DFT results

| crystal | case | theory | remark | result |
|---|---|---|---|---|
| P42/mnm SnO2 with [Ti_Sn] = 1.7×10²¹ cm⁻³ (6.25% of Sn sites) | periodic array of neutral dopants, at the undoped r2SCAN lattice, no spin-orbit coupling | TASK on r2SCAN geometries | not checked against measurements | electron–dopant scattering potential (rms matrix element × cell volume) for states 0.82 Å⁻¹ apart and 1.90 eV from the band edge 70 eV Å³ |
| Ga_In in free-standing monolayer InSe | - | rev-vdW-DF2 | - | most stable charge state for EF at midgap 0.00 e |
| aniline adsorbed on clean Ir(111) | coverage 0.98 per nm², intact | vdW-DF2 | the same calculation in r2SCAN+rVV10 missed its lab check | adsorption energy E_ads (negative = exothermic) -0.41 eV |
| 4H-SiC(0001), with one H on each top Si atom | reaction Si-H* + HfCl4 → Si-HfCl3* + HCl (ligand exchange on a hydrogen-ended surface), 0.98 nm² cell | ωB97M-V//r2SCAN+rVV10 | not checked against measurements; on the hexagonally stacked one of this polytype's two terraces | activation energy with respect to the adsorbed reactant 2.90 eV; apparent barrier referenced to separated reactants 2.50 eV; activation energy of the reverse reaction starting from the adsorbed products 0.62 eV; Ea,overall incl. desorption (largest energy increase from any state to a later one) 2.90 eV |
| O-deficient site (V_O) with added H close to the a-HfO2/a-SiO2 interface | 1.2 Å into the amorphous HfO2 from interface 1 | HISS | one site in one model; a nearby site is lower; a lower state of another sort isn't counted; a lower structure may be missing; the passivant doesn't stay bonded at the defect; includes a wider rearrangement of the stack; not checked against measurements | passivation reaction energy at the midgap Fermi level of amorphous HfO2, chemical potential set by H2 molecules (negative if exothermic) -0.92 eV |
| amorphous InGaZnO4 (cooled at 3 K/ps) | O atom (bonded to 1 In, 1 Ga and 1 Zn; to 1 In, 1 Ga and 2 Zn without the defect; 3.39 Å from the defect) at an O vacancy (charge 0; the missing O was bonded to 1 In, 1 Ga and 2 Zn; nearest metals Zn at 1.7 Å, Ga at 1.8 Å, Zn at 2.3 Å, In at 2.4 Å and Zn at 2.9 Å) | r2SCAN meta-GGA | not checked against measurements; a learned potential made the glass; with the core hole its sign may differ | initial-state O 1s core-level binding energy shift relative to the O average in the defect-free film -0.15 eV; defect-induced initial-state shift in the O 1s binding energy of the same atom -0.51 eV |
| gas-phase reaction Hf(CH3O)3Cp + cyclo[CH2SiH2CH2SiH2] → Hf(CH2SiH2CH2SiH2(cyclo[CHCHCHCHCH]))(CH3O)3 | second reactant: a molecular model of a carbosilane ring of two Si; surface modeled: a low-k organosilicate | transition-state theory with Eckart tunneling on PW6B95-D3(BJ)//ωB97X-D3(BJ) | not checked against measurements; another of the model's groups binds in the highest saddle, which may lie too low | log10(k∞/cm³ molecule⁻¹ s⁻¹) at 100 °C -39.8; log10(k∞/cm³ molecule⁻¹ s⁻¹) at 200 °C -34.8; log10(k∞/cm³ molecule⁻¹ s⁻¹) at 300 °C -31.5; log10(k∞/cm³ molecule⁻¹ s⁻¹) at 400 °C -29.2 |
| H-covered Si(001)-2×1, strained by +1.5% in its plane | reaction SiCl2(g) + H* → SiHCl2* (insertion in a surface bond) at a surface Si atom, 2.44 nm² cell | r2SCAN+rVV10 | - | difference in zero-point energy between the transition state and the adsorbed state -0.02 eV; ZPE correction to the transition state energy, referenced to the separated reactants -0.01 eV; ZPE shift of the initial-state adsorption energy (before reaction) 0.02 eV; zero-point energy correction to the reaction energy from the separated reactants to the product 0.07 eV |
| In2O3 (cubic, Ia-3) with a substitutional Sn content of 9.5×10²⁰/cm³ (3.12% of In lattice sites) | periodic array of neutral dopants, site beside 6 O, at the undoped r2SCAN lattice, site symmetry -3, no spin-orbit coupling | TASK on r2SCAN geometries | not checked against measurements; another form is close in energy, and other methods may prefer it | electron–dopant scattering potential (rms matrix element × cell volume) for states 0.62 Å⁻¹ apart and 1.21 eV from the band edge 64 eV Å³ |
| a-InGaZnO (In:Ga:Zn = 2:3:1) | O atom (bonded to 2 Ga; to 2 Ga and 1 Zn without the defect; 2.67 Å from the defect) at interstitial H (charge -1; as H on metal; nearest metals Ga at 1.6 Å, Zn at 1.7 Å, Ga at 2.5 Å, Ga at 3.0 Å and In at 3.0 Å) | LAK on r2SCAN geometries | such values missed their lab check; a learned potential made the glass; usually not the lowest form at this charge; includes a lasting rearrangement of the glass | ¹⁷O quadrupole coupling constant (C_Q) 4.27 MHz |
| Pca2₁ HfO2:N (3.12% anion-site substitution, 1.56% of O sites vacant for charge compensation) | (111) film at -2% biaxial strain, Hf32O61N2 cell, single domain, axis 1 the long one and 3 along the polarization as counted from fluorite | r2SCAN+rVV10 | not checked against measurements | substrate-clamped piezoelectric constant d33,f in the out-of-plane direction -2.18 pm/V |
| α-cristobalite SiO2(101) with single silanols (one OH per surface Si) at 4.9 per nm² | reaction O-Zr(NMe2)3* + H2O → O-Zr(NMe2)2(OH)* + HNMe2 (co-reactant's ligand exchange; following O-H* + Zr(NMe2)4 → O-Zr(NMe2)3* + HNMe2; the grafted Zr is bonded to one O and one OH of the surface), 1.63 nm² cell | ωB97M-V//r2SCAN+rVV10 | r2SCAN+rVV10 missed its lab check on barriers; a barrierless path may exist; a lower path may exist; other bonds change too; the starting surface has a lower form | activation energy from the start of the reaction path 0.20 eV; apparent barrier referenced to separated reactants -0.77 eV; activation energy of the reverse reaction starting from the adsorbed products 0.65 eV |
| NH* → H* + N* on Si/Ti-terminated Ti5Si3(0001) | - | optB88-vdW//rev-vdW-DF2 | the same calculation in rev-vdW-DF2 missed its lab check; the program warned about an electronic state | ETS − EIS, with the adsorbed reactant as initial state 1.01 eV |
| free sheet of graphene | one impact of a neutral 35 eV Ar atom, incident along the normal, aimed at a point 0.1 Å from the middle of the widest gap between the top atoms, on a line that passes 1.32 Å from C at the top and 1.36 Å from C at the top, slab at 0 K, depths below the host's highest atom, negative above it | r2SCAN molecular dynamics | one trajectory, not a mean | instantaneous penetration depth of the projectile at 1 fs -3.17 Å; instantaneous penetration depth of the projectile at 6 fs -2.52 Å; instantaneous penetration depth of the projectile at 11.1 fs -1.87 Å; instantaneous penetration depth of the projectile at 16.8 fs -1.24 Å; instantaneous penetration depth of the projectile at 19.7 fs -0.99 Å; instantaneous penetration depth of the projectile at 31.8 fs -0.55 Å |
| single Ni adatom on 1L-MoS2 | - | r2SCAN+rVV10 | this method missed its lab check on barriers | surface migration energy by the hopping mechanism, easiest direction 0.907 eV |
| CH2OH(ads) → CHOH(ads) + H(ads) on NiSi(010) (Ni/Si termination, b < a < c) | - | harmonic transition-state theory on r2SCAN+rVV10//rev-vdW-DF2 | the same calculation in rev-vdW-DF2 missed its lab check on barriers | lg(k_fwd/s⁻¹) at 200 °C 0.3; lg(k_fwd/s⁻¹) at 300 °C 2.7; lg(k_fwd/s⁻¹) at 400 °C 4.4; log10(k_rev/s⁻¹) at 300 °C, per site at unit coverages 3.4 |